strontium zinc oxysulfide [P6$_{3}$mc]
functional: r²SCAN
ν of the strongest IR band: 214 cm^-1
highest infrared intensity among the vibrational modes: 628 km/mol
total intensity of the IR-active modes: 1817 km/mol
highest polar LO phonon frequency: 617 cm^-1

AlAgGeTe$_{4}$ [I-4]
functional: r²SCAN
remark: signs depend on the cell's orientation
SHG coefficient d$_{14}$: 182 pm/V
SHG coefficient d$_{31}$: -71.9 pm/V

SiAs$_{2}$Te$_{4}$ [R-3m]
functional: r2SCAN+rVV10
density of states at the Fermi level with spin-orbit coupling: 0.04 per eV per atom

MgAg$_{2}$SiS$_{4}$ [I-42m], hole transport
functional: r2SCAN + spin-orbit coupling
Seebeck coefficient α for a doping density of 1e+18/cm³ at 600 K: 725 μV K⁻¹
Seebeck coefficient α for a doping density of 1e+19/cm³ at 600 K: 527 μV K⁻¹
Seebeck coefficient α for a doping density of 1e+20/cm³ at 600 K: 332 μV K⁻¹
Seebeck coefficient α for a doping density of 1e+21/cm³ at 600 K: 158 μV K⁻¹

SnAg$_{2}$SrSeS$_{3}$ [P1], at 300 K
functional: r2SCAN+rVV10
lattice component of thermal conductivity (κ$_{l}$): 0.55 W/mK
lattice thermal conductivity κ$_{pure}$ of isotopically pure material: 0.55 W/mK
polycrystalline lattice thermal conductivity (100 nm grain size): 0.49 W/mK
phonon thermal diffusivity: 0.34 mm²/s
heat capacity at constant volume (C$_{v}$): 1.62 MJ/(m³ K)
heat-capacity-weighted anharmonic phonon linewidth as a percentage of frequency: 7.7

VLiCs$_{2}$S$_{4}$ [Fddd]
functional: r2SCAN+rVV10 and r2SCAN
Frohlich constant for electrons: 4.14
electron polaron binding energy E$_{p}$: 85 meV
m*$_{pol}$ (electron): 4.3 m₀
Fröhlich coupling constant α for holes: 5.24
polaronic binding energy of a hole: 109 meV
effective LO phonon energy ħω_LO: 20 meV

calcium hydroxide-II
functional: r²SCAN
1D u$_{rms}$(Ca) at 0 K: 0.049 Å
1D u$_{rms}$(O) at 0 K: 0.065 Å
1D u$_{rms}$(H) at 0 K: 0.140 Å

monoclinic CoBa$_{2}$Si$_{2}$O$_{7}$
functional: r2SCAN+U and HSE06
total (electronic + ionic) dielectric constant: 9.0